Calculated properties

* an O vacancy near the interface of amorphous SiO2 on amorphous InGaZnO4, 3.0 Å into the amorphous SiO2 from interface 2, at a site bonded to 2 Si: HISS (remark: one site in one model; shallow levels aren't counted) stable charge across the gap of amorphous InGaZnO4 2 e
* near-interface oxygen vacancy in a-Al2O3/a-InGaZnO4, 5.1 angstroms inside the Al2O3 (amorphous) from interface 2: HISS (remark: one site in one model; shallow levels aren't counted; includes a wider rearrangement of the stack; a lower structure may be missing) stable charge across the gap of amorphous InGaZnO4 2 e